Computed values

- Co (Fd-3m): DFT-PBEsol density of states within about 0.2 eV of the Fermi energy 1.227 states/eV per atom, DOS spin polarization near EF -63.79 %, maximum local spin moment 1.774 Bohr magnetons; vs experiment: Co (P63/mmc): ordered moment 1.72 μB (for Co, 0 K, neutron diffraction)